Calculated properties

Crystal  Space group  Case  Theory  Density of states within about 0.2 eV of the Fermi level [states/eV per atom]
monoclinic CoPt3GeSi3  No. 6  under uniaxial strain of +0.75% in the [100] direction  revPBE  0.300